orthorhombic Fe5Sb2As2 (Imm2, no. 44) was studied in DFT-HSE06 (remark: doubtful: it includes the strain energy of another functional's geometry), where its mixing energy relative to Fe5Sb4 and Fe5As4 in the Imm2 structure equals 37.88 meV per atom.